Computed values

- Tl2SnTe3 [Pnma], (110) surface: r2SCAN+rVV10 (remark: perhaps lowered by a distortion) γ_surf 0.33 J/m2
- CoGa4 [R-3m]: r2SCAN+rVV10 calculated band gap Eg 0.00 eV